GGA-PBEsol gives a neutral Al vacancy in CdInAlO4 (Imma) (28-atom cell) a mean radial displacement of the defect's first coordination shell (positive outward) of 0.340 angstrom and a max. displacement of host atoms of 0.382 angstrom.